Computed values

Compound  Symmetry  Method  V/N [Å3/atom]
tetragonal AlInScHf  #139  PBEsol  19.8
rhombohedral BiMgO3  #148  r²SCAN  13.5